DFT results

* AuV4C2S in P-6m2: r²SCAN heat of formation -0.68 eV atom⁻¹
* Rh2IrTi3 in P4/mmm: PBEsol heat of formation -0.78 eV atom⁻¹
* Sc4InGeC2 in P-6m2: r²SCAN heat of formation -0.76 eV atom⁻¹
* ZnMg3O4 in Imm2: vdW-DF-C09 (remark: doubtful: it includes the strain energy of another functional's geometry) heat of formation -2.55 eV atom⁻¹
* VTiTa3C5 in I4mm: OFR2 (remark: doubtful: it includes the strain energy of another functional's geometry) heat of formation -0.76 eV atom⁻¹
* Hf3Zr2WSi6C12 in P31m: SCAN+rVV10 heat of formation -0.11 eV atom⁻¹
* CoNbGe in P6_3mc: LDA (remark: doubtful: it includes the strain energy of another functional's geometry) heat of formation -0.50 eV atom⁻¹
* Ga2Ni4La3 in C2/m: r²SCAN (remark: doubtful: it includes the strain energy of another functional's geometry) heat of formation -0.50 eV atom⁻¹
* Pb8Se3S3 in C2/m: LDA (remark: doubtful: it includes the strain energy of another functional's geometry) heat of formation -0.45 eV atom⁻¹
* Co3FeMn2Sc2C2 in Fmmm: PET-OMat-S (machine-learned potential) heat of formation -0.25 eV atom⁻¹
* Ag2B2TeSe3 in P1: PBEsol heat of formation 0.01 eV atom⁻¹
* Ba5SrZrO8 in Immm: SevenNet-l3i5 (machine-learned potential) heat of formation -2.72 eV atom⁻¹